r2SCAN run on AlFe (P4/mmm) finished: density ρ = 5.44 g/cm³, formation energy ΔEcp relative to the most competing phases = 45 meV per atom, cohesive energy of the solid = 4.33 eV per atom, DOS at EF = 0.50 per eV per atom [expt.: AlFe (Pm-3m): density = 5.56 g/cm³]
r2SCAN run on AsS3Y4 (I4/mmm) finished: density ρ = 4.96 g/cm³, formation energy ΔEcp relative to the most competing phases = -1 meV per atom, cohesive energy of the solid = 5.70 eV per atom, DOS at EF = 0.41 per eV per atom
r2SCAN run on HfNiH3 (Cmcm) finished: density ρ = 10.45 g/cm³, formation energy ΔEcp relative to the most competing phases = -86 meV per atom, cohesive energy of the solid = 4.04 eV per atom, DOS at EF = 0.22 per eV per atom
r2SCAN run on O8P2SrZr (P-1) finished: density ρ = 3.91 g/cm³, formation energy ΔEcp relative to the most competing phases = 5 meV per atom, cohesive energy of the solid = 6.14 eV per atom
r2SCAN+U+rVV10 run on Mg2O3V (Immm) finished: density ρ = 4.30 g/cm³, formation energy ΔEcp relative to the most competing phases = 7 meV per atom
PBEsol run on C3Cr2Nb2 (C2/m) finished: density ρ = 7.21 g/cm³, DOS at EF = 0.53 per eV per atom
r2SCAN run on Y2Al (Pnma), no spin finished: density ρ = 4.24 g/cm³, cohesive energy of the solid = 4.28 eV per atom, DOS at EF = 0.784 per eV per atom [expt.: Y2Al (Pnma): density = 4.344 g/cm³ (X-ray density)]
r2SCAN+rVV10 run on AsBa3P2 (P-62m) finished: density ρ = 4.46 g/cm³, formation energy ΔEcp relative to the most competing phases = 24 meV per atom, cohesive energy of the solid = 4.06 eV per atom
r2SCAN+rVV10 run on CaCd2Sb2 (P-3m1) finished: density ρ = 5.94 g/cm³, formation energy ΔEcp relative to the most competing phases = -56 meV per atom, cohesive energy of the solid = 2.67 eV per atom
r2SCAN run on O2TeY2 (I4/mmm) finished: density ρ = 5.84 g/cm³, formation energy ΔEcp relative to the most competing phases = -108 meV per atom, cohesive energy of the solid = 6.49 eV per atom
r2SCAN run on Fe2Ge3Mn3 (P63/mcm) finished: density ρ = 7.49 g/cm³, formation energy ΔEcp relative to the most competing phases = 15 meV per atom, cohesive energy of the solid = 3.97 eV per atom, DOS at EF = 0.44 per eV per atom
r2SCAN run on Y2CSe (R-3m) finished: density ρ = 5.52 g/cm³, formation energy ΔEcp relative to the most competing phases = -49 meV per atom, cohesive energy of the solid = 6.01 eV per atom
r2SCAN+rVV10 run on CoITm (P-3m1) finished: density ρ = 7.67 g/cm³, formation energy ΔEcp relative to the most competing phases = -19 meV per atom, DOS at EF = 0.17 per eV per atom
r2SCAN+U run on xanthiosite (As2Ni3O8) (P21/c) finished: density ρ = 5.35 g/cm³, formation energy ΔEcp relative to the most competing phases = -23 meV per atom [expt.: density = 5.37 g/cm³ (xanthiosite, measured specific gravity)]
r2SCAN run on α-AlH4Li (P21/c) finished: density ρ = 0.94 g/cm³, formation energy ΔEcp relative to the most competing phases = 28 meV per atom, cohesive energy of the solid = 2.62 eV per atom [expt.: density = 0.917 g/cm³ (298 K), cohesive energy = 1472.7 kJ/mol, or 2.5439 eV per atom (298.15 K, atomisation enthalpy at 298 K)]
r2SCAN run on Ga9Ni13 (C2/m) finished: density ρ = 8.78 g/cm³, formation energy ΔEcp relative to the most competing phases = -5 meV per atom, cohesive energy of the solid = 4.29 eV per atom, DOS at EF = 0.45 per eV per atom
r2SCAN run on MgGa2GeN4 (Pmn21) finished: density ρ = 5.26 g/cm³, formation energy ΔEcp relative to the most competing phases = 4 meV per atom, cohesive energy of the solid = 4.49 eV per atom
r2SCAN+rVV10 run on CuGaSTe (Cc) finished: density ρ = 5.45 g/cm³, formation energy ΔEcp relative to the most competing phases = 37 meV per atom, cohesive energy of the solid = 3.67 eV per atom
r2SCAN run on Dy2Ga3Ir (P63/mmc) finished: density ρ = 10.93 g/cm³, formation energy ΔEcp relative to the most competing phases = 48 meV per atom, DOS at EF = 0.24 per eV per atom
r2SCAN run on AgF8Hg2Y (I-4m2) finished: density ρ = 7.32 g/cm³, formation energy ΔEcp relative to the most competing phases = 27 meV per atom, cohesive energy of the solid = 3.72 eV per atom
r2SCAN run on PuRh3B2 (P6/mmm) finished: density ρ = 12.05 g/cm³, formation energy ΔEcp relative to the most competing phases = -65 meV per atom, cohesive energy of the solid = 6.02 eV per atom, DOS at EF = 0.43 per eV per atom
r2SCAN+rVV10 run on Ca3Si4Sr5 (Pm) finished: density ρ = 3.03 g/cm³, formation energy ΔEcp relative to the most competing phases = 4 meV per atom, cohesive energy of the solid = 3.51 eV per atom
r2SCAN run on BaMgO6SrW (F-43m) finished: density ρ = 6.83 g/cm³, formation energy ΔEcp relative to the most competing phases = 10 meV per atom, cohesive energy of the solid = 6.05 eV per atom
r2SCAN+rVV10 run on (NH4)4(CO3)(HCO3)2·H2O (Fmm2) finished: density ρ = 1.58 g/cm³, formation energy ΔEcp relative to the most competing phases = -1 meV per atom, cohesive energy of the solid = 4.09 eV per atom